Simulation summary

tetragonal Au6Pd (space group P4/mmm), neutral palladium self-interstitial, 28-atom cell
functional: GGA-PBEsol
density of states within about 0.4 eV of the Fermi level: 0.321 states/eV per atom

orthorhombic Al4Pt2MoNb (space group Pmm2), neutral platinum-site vacancy (next to 6 Al, 2 Mo, 2 Nb and 2 Pt), 32-atom cell
functional: r²SCAN
density of states within about 0.4 eV of the Fermi level: 0.511 states/eV per atom